Ag₆Mo₂O₉ (R3̄m); r²SCAN+U; density 6.34 g/cm^3
NaSc₃₆As₃₂Te₈ (R3̄m); r²SCAN+rVV10; density 4.92 g/cm^3; energy relative to the most stable decomposition products 29 meV/atom; cohesive energy Ec 5.05 eV atom⁻¹; N(EF) 0.15 per eV per atom
Ru2Ga5Ge (Pnnm); PBEsol; density 7.48 g/cm^3; energy relative to the most stable decomposition products 54 meV/atom; N(EF) 0.74 per eV per atom
MgS (R3m); r2SCAN; density 2.06 g/cm^3; energy relative to the most stable decomposition products 24 meV/atom; cohesive energy Ec 3.98 eV atom⁻¹ [lab value: MgS (Fm-3m): cohesive energy = 185 kcal/mol (six-coordinate structure); MgS (cubic, Fm-3m): density = 2.68 g/cm³ (298 K)]